Simulation summary

## CrTe (P4/nmm)
r²SCAN+rVV10 results
depth of a free layer's highest filled level below the vacuum's: 5.05 eV
step in the vacuum level across a free layer: 0.00 eV
calculated excess of a free layer's band gap over the crystal's: 0.00 eV
net moment of a free layer: 0 μB per nm²
exfoliation energy: 22.4 meV/Å²

## NiW2O6 (No. 58)
r²SCAN+U results
largest atomic moment: 1.68 μB
magnetisation: 0.00 T
lead of parallel spins over the best other order: -34 meV per magnetic atom

## KIn4As3 (No. 164)
r²SCAN+rVV10 results
bulk modulus: 39 GPa

## Co2Pd2Zn9 (No. 217), double counting: fixed, bands: r2scan, kelvin: 600
r²SCAN+DMFT at 600 K with a fixed double counting, paramagnetic results
paramagnet's gap by DMFT: 0.0 eV
paramagnet's largest lasting local moment along one axis by DMFT: 0.53 μB
largest instantaneous local moment along one axis by DMFT: 1.45 μB

## NiHfS3 (R-3m)
r²SCAN+rVV10 results
energy of formation: -1.24 eV per atom

## TaCo6Ni (No. 123)
DFT-r2SCAN results
shear modulus: 108 GPa
Young's modulus: 280 GPa

## CuBe2GaS4 (I-4)
DFT-HSE06 results
calculated least direct gap: 3.38 eV

## RhNb2O7 (P4/mbm)
r²SCAN+rVV10 results
volume: 12.7 Å³ per atom

## LiGaGe-type lithium zinc antimonide
r²SCAN+rVV10 results
net moment: 0.00 μB per atom

## La6Gd2O11 (No. 6)
DFT-HSE06 results
calculated least direct gap: 1.55 eV

## BaAg2MnO6 (No. 129)
DFT-r2SCAN results
density: 5.89 g/cm³
energy above competing phases: 159 meV/atom
cohesive energy: 4.03 eV/atom
states at Fermi level: 0.37 per eV per atom

## Ba3NiTe4 (Cmcm)
DFT-r2SCAN results
remark: the magnetic order is undecided
net moment: 0.04 μB per atom

## Ag2PtMoTe6 (P3)
r²SCAN+rVV10 results
density: 8.20 g/cm³
energy above competing phases: 38 meV/atom
cohesive energy: 3.56 eV/atom
states at Fermi level: 0.34 per eV per atom

## Mg2Pd6Pt (No. 136), (301)-oriented surface
DFT-r2SCAN results
surface energy: 1.43 J/m²

## β-MoSi2 (P6222)
AFQMC on cohesion (with the RPA's size correction) results
cohesive energy by AFQMC: 5.93 eV per atom
share of the cohesive energy that comes from correlation: 72 %

## BaGeO2 (No. 63)
DFT-HSE06 results
calculated band gap: 1.41 eV

## Ag2FeSbC2O4F12 (No. 8)
r²SCAN+rVV10 results
volume: 15.8 Å³ per atom

## CoCrZrO5 (No. 14)
r²SCAN+U results
energy of formation: -2.50 eV per atom

## CrThS3 (Pnma), (101) surface
r²SCAN+rVV10 results
surface energy: 0.96 J/m²

## Ti2Ta4VCr11 (No. 156)
DFT-r2SCAN results
net moment: 0.00 μB per atom

## CuCoScF7 (No. 20)
r²SCAN+U results
density: 4.10 g/cm³
energy above competing phases: 44 meV/atom

## NiAu4 (No. 166)
DFT-r2SCAN results
density: 17.13 g/cm³
cohesive energy: 3.60 eV/atom
states at Fermi level: 0.417 per eV per atom

## Y2Ni2S5 (No. 155)
r²SCAN+rVV10 results
remark: the magnetic order is undecided
net moment: 0.06 μB per atom

## FeRu3 (P-6m2)
PBEsol+DMFT at 600 K with a fixed double counting results
magnetic ions' share of the states at the poorer edge of the gap by DMFT, taken as 0 if there is no gap or a wide band sets it: 0.00 %